Simulation summary

Crystal; Space group; Case; Method; Remark; Result
P63/mmc Hf (10-11)/Im-3m Fe (110); -; -; r2SCAN+rVV10; -; "ideal work of separation (W_sep) 4.49 J/m^2; shortest distance across the interface 2.54 Å; work function of Hf minus that of Fe -0.812 eV"
Tl(0001) on HfO2(111) (baddeleyite structure); -; -; r2SCAN+rVV10; this method failed a lab check: a work of adhesion's change between two substrates; "separation work 0.470 J/m^2; effective work of adhesion min(W_sep, 2γ_metal) 0.467 J/m^2; angle of contact 90.3 °"
vanadium antimonate; I41md, No. 109; double counting: following, kelvin: 600; r2SCAN+DMFT at 600 K, paramagnetic; -; "gap in the paramagnetic DMFT spectral function 1.2 eV; max. long-lived local moment mz (DMFT, PM phase) 1.94 μ_B; largest equal-time local moment ⟨m_z²⟩^(1/2) from dynamical mean-field theory (DMFT) 2.14 μ_B"
Cmcm NbB(111) on R3c LiTaO3(11-20); -; -; r2SCAN+rVV10; -; "shortest distance across the interface 2.03 Å; interfacial dipole energy -0.370 eV"
I-4 Ni3P (100)/I4/mmm Sr2TiO4 (001) interface; -; -; r2SCAN+rVV10 with HSE06 band edges; this method failed a lab check: a barrier's change between two metals on one substrate; "n-SBH 0.518 eV; p-SBH 3.02 eV"
I-42d MgGeAs2 (001)/P4/nmm BiOF (001) stack; -; -; r2SCAN+rVV10 with HSE06 band edges; -; "valence band offset Ev(MgGeAs2) − Ev(BiOF) 3.08 eV; conduction band offset Ec(MgGeAs2) − Ec(BiOF) 0.385 eV"
HfCuSi2; P4/nmm, No. 129; (111) surface; r²SCAN; -; E_surf 1.65 J/m^2
P63/mmc BaAgSb (10-10)/F-43m InAs (110); -; -; r2SCAN+rVV10; -; "ideal work of separation (W_sep) 0.513 J/m^2; shortest distance across the interface 2.46 Å; interfacial dipole energy -0.682 eV"
Fm-3m Ag (111)/I4/mmm KAgO (101); -; -; r2SCAN+rVV10; -; "shortest distance across the interface 2.22 Å; interfacial dipole energy 3.07 eV"
Fm-3m Au (110)/Pnma Sb2Se3 (100); -; -; r2SCAN+rVV10; this method failed a lab check: work of separation; ideal work of separation (W_sep) 0.837 J/m^2
Fm-3m NiSi2(110) on Fm-3m RbI(100); -; -; r2SCAN+rVV10; -; "shortest distance across the interface 3.10 Å; interfacial dipole energy 1.04 eV"
AuTl2; I4/mcm, No. 140; -; r²SCAN; -; adhesion work on the Al(111) surface (r2SCAN meta-GGA) 1.41 J/m^2